| Crystal | System | Functional | Remark | Isotropic hyperfine interaction with the ²⁹Si nucleus [MHz] | Silicon-29 dipolar hyperfine coupling constant (A∥ − A_iso)/2 [MHz] |
|---|---|---|---|---|---|
| elemental silicon (Si) | C–Pt defect pair (C_i–Pt_Si), charge +1, spin 1/2, about Cs symmetry, nucleus: Si with 4 Si at 2.34 to 2.36 Å, 3.19 Å from the atom with the most spin, mean of 2 alike | DFT-HSE06 | the isotropic part lacks core polarization | -36.3 | -4.43 |
| 4H-carborundum | vacancy–O defect pair (V_Si–O_C), 4H polytype, charge -1, spin 1/2, on the hexagonal site of C and the quasi-cubic site of Si, about C1 symmetry, nucleus: Si with 4 C at 1.83 to 1.91 Å, 1.83 Å from the atom with the most spin | DD-PBE0 on HSE06 geometries | the isotropic part lacks core polarization | 28.3 | 0.48 |
| β-trisilicon tetranitride | H–Ge defect pair (H_i–Ge_Si), charge 0, spin 1/2, about Cs symmetry, nucleus: Si with 4 N at 1.71 to 1.74 Å, 2.91 Å from the atom with the most spin, mean of 2 alike | DD-PBE0 on HSE06 geometries | this charge is never the stable one; the isotropic part lacks core polarization | 4.80 | -0.47 |